Crystal; Symmetry; Case; Functional; Surface energy [J/m²]
orthorhombic ZnSc₆S₄(130) surface; Cmcm; -; DFT-r2SCAN; 0.86
CaSO4; P6222; (10-10) surface; DFT-r2SCAN; 0.39